| formula | symmetry | case | method | result |
|---|---|---|---|---|
| ZrPt3Si2 | P6/mmm | on the lattice of ZrCo3Si2 | HSE06 hybrid DFT | density of states within about 0.2 eV of the Fermi energy 0.324 states/eV per atom |
| CoPdAgIn | Pmmm | - | WC | density of states within about 0.2 eV of the Fermi energy 0.922 states/eV per atom; Fermi velocity averaged over the Fermi surface 1.984 10⁵ m/s; electron spin polarization in an energy window around EF -67.83 %; maximum local spin moment 1.464 μ_B |
| InBi (indium bismuthide) | P4/nmm | +0.75% shear strain between [100] and [001] | HSE06 hybrid DFT | density of states within about 0.2 eV of the Fermi energy 0.213 states/eV per atom; Fermi velocity averaged over the Fermi surface 7.225 10⁵ m/s; energy relative to the unstrained structure 0.156 meV atom⁻¹; shear stress σs 0.220 GPa |
| SrGa2 | P6/mmm | - | optB88-vdW | density of states within about 0.2 eV of the Fermi energy 0.467 states/eV per atom; Fermi velocity averaged over the Fermi surface 5.083 10⁵ m/s |
| CoPt2Ni | P2/m | +2.4% biaxial strain in the (001) plane, other dimensions held | HSE12 | density of states within about 0.2 eV of the Fermi energy 0.344 states/eV per atom; electron spin polarization in an energy window around EF -21.24 %; maximum local spin moment 2.338 μ_B; energy relative to the unstrained structure 22.91 meV atom⁻¹; average in-plane stress (σxx + σyy)/2 (tensile > 0) 10.15 GPa |
| Cu3Pt | I4/mmm | - | HSE06 hybrid DFT | density of states within about 0.2 eV of the Fermi energy 0.236 states/eV per atom; Fermi velocity averaged over the Fermi surface 10.14 10⁵ m/s |
| AgCu2Sn | Amm2 | - | r2SCAN meta-GGA | density of states within about 0.2 eV of the Fermi energy 0.252 states/eV per atom |
| Sn3Se4Te2 | P-3m1 | - | optB88-vdW | density of states within about 0.2 eV of the Fermi energy 0.316 states/eV per atom |
| CaIr2SiSn | I4mm | - | HSE06 hybrid DFT | density of states within about 0.2 eV of the Fermi energy 0.223 states/eV per atom; VRH shear modulus G 73.46 GPa; Young's modulus E in the Hill approximation 183.8 GPa; stiffness matrix element C11 243.1 GPa; stiffness matrix element C12 89.80 GPa; stiffness matrix element C13 73.15 GPa |
| IrPt5 | C2/m | - | AM05 | density of states within about 0.2 eV of the Fermi energy 1.637 states/eV per atom |
| YTi2 | R-3m | on the lattice of YSc2 | r2SCAN meta-GGA | density of states within about 0.2 eV of the Fermi energy 1.545 states/eV per atom; Fermi velocity averaged over the Fermi surface 1.790 10⁵ m/s; Drude ħω_p (rms average over x, y and z) 2.275 eV; intraband plasma frequency ωp (E ∥ ab) 2.550 eV; direction-averaged ρλ 21.09 10⁻¹⁶ Ω m²; basal-plane resistivity scaling figure of merit (ρ0λ) 16.62 10⁻¹⁶ Ω m² |
| BaRuAs | P4/nmm | +1% biaxial strain in the (001) plane | LDA+SOC | density of states within about 0.2 eV of the Fermi energy 0.679 states/eV per atom |
| ε-Ag3Sn | - | - | rev-vdW-DF2 | density of states within about 0.2 eV of the Fermi energy 0.267 states/eV per atom |
| BaCdIn3 | I-4m2 | -2% uniaxial strain along [100] | DFT (PBEsol) | density of states within about 0.2 eV of the Fermi energy 0.303 states/eV per atom; energy relative to the unstrained structure 1.810 meV atom⁻¹; uniaxial stress σ (positive in tension) -1.160 GPa |
| Al3B2As4Sb | R3m | - | DFT (PBEsol) | density of states within about 0.2 eV of the Fermi energy 0.122 states/eV per atom |
| Au2SnSb | R-3m | -0.75% biaxial strain in the (11-20) plane | DFT (PBEsol) | density of states within about 0.2 eV of the Fermi energy 0.460 states/eV per atom; Fermi velocity averaged over the Fermi surface 10.30 10⁵ m/s; energy relative to the unstrained structure 0.847 meV atom⁻¹; average in-plane stress (σxx + σyy)/2 (tensile > 0) -0.839 GPa |